Formula & Symmetry & System & Method & Remark & Result \\
\hline
La2IrAg & R-3m, #166 & (11-20) surface plane, 8.4 Å thick & HISS & - & density of states within about 0.2 eV of the Fermi level 0.393 states/eV per atom \\
La3AuGa3Ge2 & P-62m & - & r2SCAN & - & density of states within about 0.2 eV of the Fermi level 0.486 states/eV per atom \\
Hf4Fe & I4/m, #87 & (100) surface plane, 3.8 Å thick & r2SCAN+rVV10 & - & density of states within about 0.2 eV of the Fermi level 0.786 states/eV per atom; spin polarisation near the Fermi level -31.64 %; largest spin moment on one atom 2.791 μB \\
HfZrGe2 & Pmc2_1, #26 & (110) surface plane, 9.4 Å thick & TM & - & density of states within about 0.2 eV of the Fermi level 0.606 states/eV per atom \\
Ru2ZnAl3 & P4/mmm, #123 & (101) surface plane, 11.7 Å thick & PBEsol & - & density of states within about 0.2 eV of the Fermi level 0.357 states/eV per atom \\
WMoGe4 & P4/mmm & - & LDA & - & density of states within about 0.2 eV of the Fermi level 0.275 states/eV per atom \\
La2Ag2O5 & C2/m, #12 & - & AM05 & - & density of states within about 0.2 eV of the Fermi level 0.315 states/eV per atom \\
IrAg2Zn8 & Immm, #71 & (010) surface plane, 10.1 Å thick & HISS & doubtful & density of states within about 0.2 eV of the Fermi level 0.253 states/eV per atom \\
Fe5CoNi4 & P4/mmm, #123 & - & r2SCAN+rVV10 & - & density of states within about 0.2 eV of the Fermi level 0.646 states/eV per atom; spin polarisation near the Fermi level -59.84 %; largest spin moment on one atom 2.958 μB \\
TiAl3N4 & I4/mmm, #139 & (100) surface plane, 10.3 Å thick & HSE03 & - & density of states within about 0.2 eV of the Fermi level 0.224 states/eV per atom \\
Ag2Cu3Al8 & Cmmm, #65 & (110) surface plane, 6.8 Å thick & HSE06 & doubtful & density of states within about 0.2 eV of the Fermi level 0.308 states/eV per atom \\
NaCl-type gallium telluride & - & (110) surface plane, 8.2 Å thick & TASK & - & density of states within about 0.2 eV of the Fermi level 0.324 states/eV per atom \\